Crystal & System & Theory & Remark & Activation barrier (from the adsorbed state) [eV] & Transition-state energy (relative to the separated reactants) [eV] & Reverse barrier (from the adsorbed products) [eV] & Overall barrier (largest rise from any state to a later one, desorption included) [eV] \\
\hline
α-cristobalite SiO$_2$(101) surface with a single-silanol density of 4.9 nm⁻² & reaction O-WCl4* + AlMe3 → O-WMeCl3* + AlMe2Cl (ligand swap with a co-reactant; following O-H* + WCl5 → O-WCl4* + HCl; the grafted W is bonded to one O and one OH of the surface), lateral cell area of 1.63 nm² & RPBE//r2SCAN+rVV10 & not checked against measurements & 0.00 & -0.37 & 0.54 & 0.00 \\